DFT results

DFT-r2SCAN run on InGaZnO₄ quenched into the amorphous state at 3 K ps⁻¹, O atom (bonded to 1 In, 1 Ga and 1 Zn; 3.08 Å from the defect) at an O vacancy holding two H (charge 0; as two H on metals; the missing O was bonded to 2 In and 1 Zn; nearest metals In at 2.0 Å, In at 2.1 Å, Zn at 2.2 Å, Ga at 2.9 Å and Zn at 3.3 Å) (remark: not checked against measurements; a learned potential made the glass; with the core hole its sign may differ) finished: initial-state O 1s binding energy relative to the average for oxygen in the defect-free film = -0.02 eV, initial-state O 1s core-level binding energy shift relative to the same atom in the defect-free structure = 0.34 eV
DFT-r2SCAN run on amorphous indium gallium zinc oxide with an atomic ratio of In:Ga:Zn = 1:1:2, O atom (bonded to 1 In, 1 Ga and 1 Zn; 2.61 Å from the defect) at interstitial H (charge +1; as a hydroxyl; nearest metals Zn at 2.5 Å, Zn at 2.6 Å, In at 2.7 Å, In at 2.8 Å and Ga at 2.9 Å) (remark: not checked against measurements; a learned potential made the glass; includes a lasting rearrangement of the glass; without the cell's charged background, about 0.2 eV higher per unit of positive charge; with the core hole its sign may differ) finished: initial-state O 1s binding energy relative to the average for oxygen in the defect-free film = -0.28 eV, initial-state O 1s core-level binding energy shift relative to the same atom in the defect-free structure = 0.09 eV
DFT-r2SCAN run on amorphous indium gallium zinc oxide with an atomic ratio of In:Ga:Zn = 4:2:3, O atom (bonded to 2 In and 1 Ga; 4.00 Å from the defect) at an O vacancy (charge +2; the missing O was bonded to 2 In, 1 Ga and 1 Zn; nearest metals Zn at 2.0 Å, In at 2.3 Å, In at 2.4 Å, Ga at 2.5 Å and Ga at 2.7 Å) (remark: not checked against measurements; a learned potential made the glass; without the cell's charged background, about 0.2 eV higher per unit of positive charge; with the core hole its sign may differ) finished: initial-state O 1s binding energy relative to the average for oxygen in the defect-free film = 0.21 eV, initial-state O 1s core-level binding energy shift relative to the same atom in the defect-free structure = -0.01 eV
DFT-r2SCAN run on amorphous oxide of Ga and Zn in the atomic ratio 1:5, O atom (bonded to 1 Ga and 3 Zn; 3.48 Å from the defect) at an O vacancy (charge 0; the missing O was bonded to 4 Zn; nearest metals Zn at 1.5 Å, Zn at 1.6 Å, Zn at 2.3 Å, Zn at 2.4 Å and Zn at 3.6 Å) (remark: not checked against measurements; a learned potential made the glass; with the core hole its sign may differ) finished: initial-state O 1s binding energy relative to the average for oxygen in the defect-free film = 0.23 eV, initial-state O 1s core-level binding energy shift relative to the same atom in the defect-free structure = -0.15 eV
DFT-r2SCAN run on amorphous indium gallium zinc oxide with an atomic ratio of In:Ga:Zn = 2:1:1, O atom (bonded to 1 Ga and 2 Zn; 3.23 Å from the defect) at an O vacancy (charge 0; the missing O was bonded to 1 In, 1 Ga and 1 Zn; nearest metals Ga at 1.5 Å, In at 1.9 Å, Zn at 2.5 Å, Ga at 3.4 Å and Zn at 3.5 Å) (remark: not checked against measurements; a learned potential made the glass; with the core hole its sign may differ) finished: initial-state O 1s binding energy relative to the average for oxygen in the defect-free film = -0.17 eV, initial-state O 1s core-level binding energy shift relative to the same atom in the defect-free structure = 0.17 eV
DFT-r2SCAN run on amorphous In-Ga-Zn oxide (In:Ga:Zn = 5:1:6), O atom (bonded to 2 In and 2 Zn; 3.75 Å from the defect) at an O vacancy (charge +2; the missing O was bonded to 2 In and 2 Zn; nearest metals Zn at 1.9 Å, In at 2.2 Å, In at 2.3 Å, Zn at 2.6 Å and Ga at 3.2 Å) (remark: not checked against measurements; a learned potential made the glass; without the cell's charged background, about 0.2 eV higher per unit of positive charge; with the core hole its sign may differ) finished: initial-state O 1s binding energy relative to the average for oxygen in the defect-free film = -0.24 eV, initial-state O 1s core-level binding energy shift relative to the same atom in the defect-free structure = -0.28 eV
DFT-r2SCAN run on amorphous indium gallium zinc oxide with an atomic ratio of In:Ga:Zn = 3:2:1, O atom (bonded to 4 In; 3.81 Å from the defect) at an O vacancy holding one H (charge +1; as H on metal; the missing O was bonded to 2 In and 2 Ga; nearest metals Ga at 2.1 Å, In at 2.2 Å, In at 2.2 Å, Ga at 2.4 Å and In at 3.5 Å) (remark: not checked against measurements; a learned potential made the glass; without the cell's charged background, about 0.2 eV higher per unit of positive charge; with the core hole its sign may differ) finished: initial-state O 1s binding energy relative to the average for oxygen in the defect-free film = -0.39 eV, initial-state O 1s core-level binding energy shift relative to the same atom in the defect-free structure = 0.06 eV
DFT-r2SCAN run on amorphous indium gallium zinc oxide with an atomic ratio of In:Ga:Zn = 1:3:2, O atom (bonded to 1 In, 1 Ga and 1 Zn; 2.95 Å from the defect) (the lower in shift of 2 such) at an O vacancy holding one H (charge +1; as H on metal; the missing O was bonded to 2 In, 1 Ga and 1 Zn; nearest metals Ga at 1.7 Å, In at 2.1 Å, In at 2.6 Å, Zn at 2.6 Å and Ga at 3.7 Å) (remark: not checked against measurements; a learned potential made the glass; without the cell's charged background, about 0.2 eV higher per unit of positive charge; with the core hole its sign may differ) finished: initial-state O 1s binding energy relative to the average for oxygen in the defect-free film = 0.09 eV, initial-state O 1s core-level binding energy shift relative to the same atom in the defect-free structure = 0.14 eV
DFT-r2SCAN run on amorphous indium gallium zinc oxide with an atomic ratio of In:Ga:Zn = 3:1:1, O atom (bonded to 2 In, 1 Ga and 1 Zn; 2.78 Å from the defect) at interstitial H (charge -1; as a hydroxyl; nearest metals In at 2.7 Å, In at 2.7 Å, In at 3.0 Å, In at 3.3 Å and In at 3.5 Å) (remark: not checked against measurements; a learned potential made the glass; it may ionize in a larger cell; metals trap two of the electrons, and in HSE06 such forms are almost never as stable as charge +1; without the cell's charged background, about 0.2 eV higher per unit of positive charge; with the core hole its sign may differ) finished: initial-state O 1s binding energy relative to the average for oxygen in the defect-free film = 0.00 eV, initial-state O 1s core-level binding energy shift relative to the same atom in the defect-free structure = -0.03 eV